Calculated properties

orthorhombic Pd2Ta (Immm, no. 71), -1.5% biaxial strain in the (100) plane
functional: r²SCAN
longest distance from Ta to its first shell of neighbours: 2.935 Å
strain normal to the (100) plane: 2.066 %